Simulation summary

formula	space group	system	theory	remark	result
TiC	Fm-3m	H randomly substituted for C, c = 2.9/100 per lattice site, or 6% relative to C sites only	DFT (PBEsol)	-	shortest H–H distance 2.96 Å; minimum H–C nearest-neighbor distance 2.96 Å; minimum H–Ti nearest-neighbor distance 2.06 Å; shortest C–C distance 2.99 Å; minimum C–Ti nearest-neighbor distance 2.02 Å; shortest Ti–Ti distance 2.91 Å
IrAl	Pm-3m	random distribution of interstitial hydrogen, 6.1 defects per 100 lattice sites	DFT (PBEsol)	a cell changed shape, which a film might not allow; not fully relaxed	shortest H–H distance 1.79 Å; minimum H–Al nearest-neighbor distance 1.90 Å; minimum H–Ir nearest-neighbor distance 1.62 Å; shortest Al–Al distance 2.74 Å; minimum Al–Ir nearest-neighbor distance 2.44 Å; shortest Ir–Ir distance 2.81 Å
Mo	Im-3m	random distribution of interstitial hydrogen, 3.0 defects per 100 lattice sites	DFT (PBEsol)	-	shortest H–H distance 2.71 Å; minimum H–Mo nearest-neighbor distance 1.82 Å; shortest Mo–Mo distance 2.61 Å
Co	P63/mmc	random distribution of interstitial hydrogen, concentration of 3.1 per 100 lattice sites, magnetic moments initialized parallel	DFT (PBEsol)	-	shortest H–H distance 4.27 Å; minimum H–Co nearest-neighbor distance 1.76 Å; shortest Co–Co distance 2.37 Å
RuAl	Pm-3m	random distribution of interstitial hydrogen, 11.8 defects per 100 lattice sites	DFT (PBEsol)	-	shortest H–H distance 1.83 Å; minimum H–Al nearest-neighbor distance 1.81 Å; minimum H–Ru nearest-neighbor distance 1.66 Å; shortest Al–Al distance 2.79 Å; minimum Al–Ru nearest-neighbor distance 2.45 Å; shortest Ru–Ru distance 2.86 Å
CuAl2	I4/mcm	randomly placed interstitial H atoms, 2.9 per 100 lattice sites	DFT (PBEsol)	-	shortest H–H distance 2.12 Å; minimum H–Cu nearest-neighbor distance 3.16 Å; minimum H–Al nearest-neighbor distance 1.65 Å; shortest Cu–Cu distance 2.40 Å; minimum Cu–Al nearest-neighbor distance 2.48 Å; shortest Al–Al distance 2.69 Å
W	Im-3m	random distribution of interstitial hydrogen, 3.0 defects per 100 lattice sites	DFT (PBEsol)	-	shortest H–H distance 2.72 Å; minimum H–W nearest-neighbor distance 1.82 Å; shortest W–W distance 2.64 Å
NiSi2	Fm-3m	random distribution of interstitial hydrogen, 2.9 defects per 100 lattice sites	DFT (PBEsol)	-	shortest H–H distance 3.82 Å; minimum H–Ni nearest-neighbor distance 2.69 Å; minimum H–Si nearest-neighbor distance 2.12 Å; shortest Ni–Ni distance 3.73 Å; minimum Ni–Si nearest-neighbor distance 2.29 Å; shortest Si–Si distance 2.57 Å
WC	P-6m2	H randomly substituted for C, c = 5.9/100 per lattice site, or 12% relative to C sites only	DFT (PBEsol)	-	shortest H–H distance 1.86 Å; minimum H–C nearest-neighbor distance 2.34 Å; minimum H–W nearest-neighbor distance 1.84 Å; shortest C–C distance 2.79 Å; minimum C–W nearest-neighbor distance 2.13 Å; shortest W–W distance 2.65 Å
NiAl	Pm-3m	random distribution of interstitial hydrogen, 11.8 defects per 100 lattice sites	DFT (PBEsol)	-	shortest H–H distance 2.47 Å; minimum H–Al nearest-neighbor distance 1.93 Å; minimum H–Ni nearest-neighbor distance 1.52 Å; shortest Al–Al distance 2.77 Å; minimum Al–Ni nearest-neighbor distance 2.40 Å; shortest Ni–Ni distance 2.64 Å
Al3Sc	Pm-3m	random distribution of interstitial hydrogen, 2.9 for every 100 sites of the host lattice, starting from the site picked by a density functional theory search	DFT (PBEsol)	the interstitials may not be on their most stable site	shortest H–H distance 2.47 Å; minimum H–Sc nearest-neighbor distance 2.03 Å; minimum H–Al nearest-neighbor distance 1.84 Å; shortest Sc–Sc distance 3.95 Å; minimum Sc–Al nearest-neighbor distance 2.75 Å; shortest Al–Al distance 2.77 Å
WSi2	I4/mmm	random distribution of interstitial hydrogen, 12.2 defects per 100 lattice sites	DFT (PBEsol)	-	shortest H–H distance 2.10 Å; minimum H–W nearest-neighbor distance 1.83 Å; minimum H–Si nearest-neighbor distance 1.68 Å; shortest W–W distance 3.16 Å; minimum W–Si nearest-neighbor distance 2.49 Å; shortest Si–Si distance 2.44 Å
RhAl	Pm-3m	random distribution of interstitial hydrogen, 11.8 defects per 100 lattice sites	DFT (PBEsol)	-	shortest H–H distance 1.77 Å; minimum H–Al nearest-neighbor distance 1.87 Å; minimum H–Rh nearest-neighbor distance 1.64 Å; shortest Al–Al distance 2.81 Å; minimum Al–Rh nearest-neighbor distance 2.44 Å; shortest Rh–Rh distance 2.78 Å
NiSi	Pnma	randomly placed interstitial H atoms, 12.0 per 100 lattice sites	DFT (PBEsol)	-	shortest H–H distance 2.95 Å; minimum H–Ni nearest-neighbor distance 1.65 Å; minimum H–Si nearest-neighbor distance 1.92 Å; shortest Ni–Ni distance 2.61 Å; minimum Ni–Si nearest-neighbor distance 2.23 Å; shortest Si–Si distance 2.52 Å
TiSi2	Fddd	random distribution of interstitial hydrogen, 6.2 defects per 100 lattice sites	DFT (PBEsol)	-	shortest H–H distance 2.08 Å; minimum H–Ti nearest-neighbor distance 1.79 Å; minimum H–Si nearest-neighbor distance 1.65 Å; shortest Ti–Ti distance 3.13 Å; minimum Ti–Si nearest-neighbor distance 2.47 Å; shortest Si–Si distance 2.44 Å